DFT results

crystal & space group & method & net magnetic moment [μB per atom] \\
\hline
AuSb & Fm$\bar{3}$m & r2SCAN+rVV10 & 0.00 \\
Sc3Ge4 & Cmcm & revTPSS & 0.00 \\